First-principles data

GaAs (space group F-43m) doped with Bi to 1.4×10²¹ cm⁻³ (6.25% substitution of As), regularly spaced neutral dopants, constrained to the pristine r2SCAN cell, no SO coupling; LAK on r²SCAN geometries (remark: not checked against measurements); doping-induced shift of the lowest sublevel of the split valence band edge -0.873 eV; spectral weight of the lowest sublevel of the split valence band edge 7 %; Ev(doped) − Ev(undoped) for the second-lowest sublevel of the split edge 0.169 eV; SW of the 2nd-lowest VBM sublevel 91 %
3C-SiC crystal (F-43m) with 3.0×10²¹ aluminum atoms per cubic centimeter incorporated on 6.25% of its carbon sites, regularly spaced neutral dopants, constrained to the pristine r2SCAN cell, no SO coupling; LAK on r²SCAN geometries (remark: not checked against measurements; its carriers are neither clearly free nor bound; the valence band edge is ill-defined); ΔE on doping, lowest split VBM level (majority spin) -0.567 eV; spectral weight carried by the lowest level split from the top of the valence band, for majority spin 61 %; doping-induced valence-band-edge shift ΔEv for the second-lowest split component (majority spin) 1.427 eV; share of the valence-band-edge spectral weight in its second-lowest split component (majority spin) 32 %
3C-SiC crystal (F-43m) with 1.8×10²¹ nitrogen atoms per cubic centimeter incorporated on 3.7% of its silicon sites, non-SOC calculation, ordered array of charge-neutral dopants, undoped r2SCAN cell parameters, dopant point group 3m; HSE06 on r²SCAN geometries (remark: not checked against measurements; the valence band edge is ill-defined); ΔE on doping, lowest split VBM level (majority spin) -0.030 eV; spectral weight carried by the lowest level split from the top of the valence band, for majority spin 64 %; doping-induced valence-band-edge shift ΔEv for the second-lowest split component (majority spin) 0.183 eV; share of the valence-band-edge spectral weight in its second-lowest split component (majority spin) 18 %; shift on doping of the third-lowest level into which the valence band edge splits (majority spin) 0.544 eV; spectral weight of the third-lowest level into which the valence band edge splits (majority spin) 9 %
β-Ga2O3:S (C2/m) with [S] = 3.2×10²¹ cm⁻³ (5.56% of the O sites), periodic array of neutral dopants, site beside 3 Ga (1 of them tetrahedral), at the undoped r2SCAN lattice, no spin-orbit coupling; TASK on r²SCAN geometries (remark: not checked against measurements; the valence band edge is ill-defined); doping-induced shift of the lowest sublevel of the split valence band edge -0.250 eV; spectral weight of the lowest sublevel of the split valence band edge 46 %; Ev(doped) − Ev(undoped) for the second-lowest sublevel of the split edge 0.710 eV; SW of the 2nd-lowest VBM sublevel 36 %
4H-SiC (P63mc) doped with gallium to 1.3×10²¹ cm⁻³ (2.78% of the carbon sites), uncharged dopants in a regular array, each on a hexagonal site next to 4 silicon atoms, r2SCAN lattice as before doping, 3m symmetry at the dopant, SOC ignored; LAK on r²SCAN geometries (remark: not checked against measurements; another form is close in energy, and other methods may prefer it; the valence band edge is ill-defined); ΔE on doping, lowest split VBM level (majority spin) -0.193 eV; spectral weight carried by the lowest level split from the top of the valence band, for majority spin 75 %; doping-induced valence-band-edge shift ΔEv for the second-lowest split component (majority spin) 1.286 eV; share of the valence-band-edge spectral weight in its second-lowest split component (majority spin) 19 %
4H-SiC (P63mc) doped with arsenic to 3.0×10²¹ cm⁻³ (6.25% of the carbon sites), uncharged dopants in a regular array, each on a hexagonal site next to 4 silicon atoms, r2SCAN lattice as before doping, 3m symmetry at the dopant, SOC ignored; TASK on r²SCAN geometries (remark: not checked against measurements; another form is close in energy, and other methods may prefer it; its carriers are neither clearly free nor bound; the valence band edge is ill-defined); doping-induced shift of the lowest sublevel of the split valence band edge -0.391 eV; spectral weight of the lowest sublevel of the split valence band edge 49 %; Ev(doped) − Ev(undoped) for the second-lowest sublevel of the split edge 0.757 eV; SW of the 2nd-lowest VBM sublevel 44 %
β-Ga2O3:I (C2/m) with [I] = 1.6×10²¹ cm⁻³ (2.78% of the O sites), periodic array of neutral dopants, site beside 3 Ga (1 of them tetrahedral), at the undoped r2SCAN lattice, no spin-orbit coupling; DFT (r2SCAN) (remark: not checked against measurements; forms that distort the whole host were lower; the valence band edge is ill-defined); doping-induced shift of the lowest sublevel of the split valence band edge -0.150 eV; spectral weight of the lowest sublevel of the split valence band edge 56 %; Ev(doped) − Ev(undoped) for the second-lowest sublevel of the split edge -0.038 eV; SW of the 2nd-lowest VBM sublevel 11 %; shift on doping of the third-lowest level into which the valence band edge splits 0.789 eV; spectral weight of the third-lowest level into which the valence band edge splits 18 %
F-43m 3C-SiC with 0.926% Ga occupancy of the Si site (4.5×10²⁰ cm⁻³), regularly spaced neutral dopants, constrained to the pristine r2SCAN cell, no SO coupling; TASK on r²SCAN geometries (remark: not checked against measurements); doping-induced shift of the lowest sublevel of the split valence band edge -0.224 eV; spectral weight of the lowest sublevel of the split valence band edge 14 %; Ev(doped) − Ev(undoped) for the second-lowest sublevel of the split edge 0.072 eV; SW of the 2nd-lowest VBM sublevel 85 %
F-43m SiGe containing 3.7×10²⁰ cm⁻³ of In_Ge defects (1.56% of Ge sites), ordered-alloy model without spin-orbit coupling, periodic arrangement of neutral dopant atoms, undoped bulk r2SCAN cell dimensions; TASK on r²SCAN geometries (remark: not checked against measurements); doping-induced shift of the lowest sublevel of the split valence band edge -0.553 eV; spectral weight of the lowest sublevel of the split valence band edge 10 %; Ev(doped) − Ev(undoped) for the second-lowest sublevel of the split edge 0.117 eV; SW of the 2nd-lowest VBM sublevel 89 %
SnO2 (P42/mnm) with P on 6.25% of the Sn sites (1.7×10²¹ cm⁻³), periodic array of neutral dopants, at the undoped r2SCAN lattice, no spin-orbit coupling; DFT (r2SCAN) (remark: not checked against measurements); doping-induced shift of the lowest sublevel of the split valence band edge -0.365 eV; spectral weight of the lowest sublevel of the split valence band edge 8 %; Ev(doped) − Ev(undoped) for the second-lowest sublevel of the split edge 0.142 eV; SW of the 2nd-lowest VBM sublevel 86 %
4H-SiC (P63mc) doped with tellurium to 3.0×10²¹ cm⁻³ (6.25% of the carbon sites), uncharged dopants in a regular array, each on a hexagonal site next to 4 silicon atoms, r2SCAN lattice as before doping, 3m symmetry at the dopant, SOC ignored; TASK on r²SCAN geometries (remark: not checked against measurements; another form is close in energy, and other methods may prefer it; the valence band edge is ill-defined); doping-induced shift of the lowest sublevel of the split valence band edge -0.439 eV; spectral weight of the lowest sublevel of the split valence band edge 57 %; Ev(doped) − Ev(undoped) for the second-lowest sublevel of the split edge 1.133 eV; SW of the 2nd-lowest VBM sublevel 35 %
InAs (space group F-43m) doped with Bi to 1.1×10²¹ cm⁻³ (6.25% substitution of As), neutral dopants in a periodic supercell, lattice constants fixed at the undoped r2SCAN+rVV10 values, without SOC; LAK on r²SCAN geometries (remark: not checked against measurements); doping-induced shift of the lowest sublevel of the split valence band edge -0.719 eV; spectral weight of the lowest sublevel of the split valence band edge 7 %; Ev(doped) − Ev(undoped) for the second-lowest sublevel of the split edge 0.138 eV; SW of the 2nd-lowest VBM sublevel 91 %